Calculated properties

compound & symmetry & case & method & remark & result \\
\hline
monoclinic HfTe$_{3}$ & #11 & - & r2SCAN+rVV10 & - & sliding barrier ΔE$_{slide}$ 2.46 meV/Å^2; energy barrier for interlayer sliding at the more resistant gap if two exist 2.46 meV/Å^2 \\
Fe5Sn7 & I4mm & (101) surface & DFT-r2SCAN & on the first side of (101), with the saddle 0.04 eV below the gas & activation barrier E$_{a}$ for dissociative adsorption of NH$_{3}$(g) calculated with the r2SCAN functional 0.00 eV \\
Y2I2Cl & C2/m & (10-1) surface & r2SCAN+rVV10 & - & surface energy 0.16 J/m^2 \\
Al5Ge & Cmmm & (111) surface & DFT-r2SCAN & - & work function φ 4.09 eV \\